DFT results

According to HSE06, NbSrSbO6 in P312 (remark: doubtful: it includes the strain energy of another functional's geometry) has an energy of mixing from SrSb2O6 and SrNb2O6 in the P-31m structure of 44.43 meV/atom.